Computed values

HISS + transition-state theory with a kT/h prefactor gives the •Si≡O3 defect near the SiO2/Si(110) interface (4.3 Å into the amorphous SiO2 from interface 2, total charge 0, reaction: Si-H + HF → Si-F + H2) (remark: one path at one site in one model; not checked against measurements) a common logarithm of the zero-point-corrected back-reaction rate in s⁻¹ at 125 °C of -22.7 and a common logarithm of the zero-point-corrected back-reaction rate in s⁻¹ at 400 °C of -7.9.
r2SCAN + transition-state theory with a kT/h prefactor predicts that an interfacial O vacancy in La-doped HfO2/SiO2 on Si(001) (4.8 Å into the amorphous HfO2 from interface 2, the first interface of SiO2 with HfO2, total charge 0, reaction: the O vacancy + H2 → 2 H on its cations) (remark: one path at one site in one model; not checked against measurements) has a common logarithm of the zero-point-corrected back-reaction rate in s⁻¹ at 125 °C of -15.8 and a common logarithm of the zero-point-corrected back-reaction rate in s⁻¹ at 400 °C of -3.8.
r2SCAN + transition-state theory with a kT/h prefactor predicts that Si dangling bond with two Si and one O back bonds near the Si(001)/HfO2 interface (0.4 Å into the Si from interface 1, the upper (001) face of Si against HfO2, total charge 0, reaction: Si-H + H2O → Si-OH + H2) (remark: one path at one site in one model; more than one step, with one saddle converged; not checked against measurements) has a common logarithm of the zero-point-corrected back-reaction rate in s⁻¹ at 125 °C of -13.7 and a common logarithm of the zero-point-corrected back-reaction rate in s⁻¹ at 400 °C of -2.6.
LC-ωPBE + transition-state theory with a kT/h prefactor predicts that a Si dangling bond bonded to three C atoms near the interface between nitrided SiO2 and the polar faces of 4H-SiC (0.7 Å into the 4H-SiC from interface 1, the Si face, (0001), of 4H-SiC against nitrided SiO2, total charge 0, reaction: Si• + NH3 → Si-NH2 + H) (remark: one path at one site in one model; the bonds that change differ from those named; not checked against measurements) has a common logarithm of the zero-point-corrected back-reaction rate in s⁻¹ at 125 °C of 5.9 and a common logarithm of the zero-point-corrected back-reaction rate in s⁻¹ at 400 °C of 9.0.
RPBE + transition-state theory with a kT/h prefactor gives an O3≡Si• dangling bond near the SiO2/Si0.75Ge0.25(001) interface, with the Si0.75Ge0.25 pseudomorphically strained to Si (3.6 Å into the amorphous SiO2 from interface 2, total charge 0, reaction: Si-H + H2S → Si-SH + H2) (remark: one path at one site in one model; the products have a lower arrangement; not checked against measurements) a common logarithm of the zero-point-corrected back-reaction rate in s⁻¹ at 125 °C of -9.2 and a common logarithm of the zero-point-corrected back-reaction rate in s⁻¹ at 400 °C of 0.1.
r2SCAN + transition-state theory with a kT/h prefactor gives an O vacancy near the interface of SiO2 on Si0.5Ge0.5(001) strained to Si (2.0 Å into the amorphous SiO2 from interface 1, total charge +1, reaction: among the atoms of Si-H-Si, a step that breaks Si-H and forms Si-Si and O-H) (remark: one path at one site in one model; a more direct path may be much lower; the products have a lower arrangement; not checked against measurements) a common logarithm of the zero-point-corrected back-reaction rate in s⁻¹ at 125 °C of -5.4 and a common logarithm of the zero-point-corrected back-reaction rate in s⁻¹ at 400 °C of 2.3.